When bis(ethylcyclopentadienyl)ruthenium adsorbed on hydroxylated monoclinic ZrO2(-111), with 4.5 bridging OH per nm² (1.33 nm² cell) is calculated with r2SCAN+rVV10, the shortest distance from the molecule's H to the surface's Zr is 2.57 Å and the net Bader charge of the adsorbed molecule is 0.03 e.